Formula  Functional  Length of the newly formed Sc–H bond in the first product [Å]  Mayer bond order of the first product's new scandium–hydrogen bond  net atomic charge of Sc in the first product by Hirshfeld partitioning [e]  Newly formed H–Br bond distance in product 2 [Å]  Mayer bond order of the new H-Br bond in the second product
gas-phase reaction ScHBr₂ + H₂ → ScH₂Br + HBr  ωB97X-D3(BJ)  1.80  0.96  0.69  1.42  0.99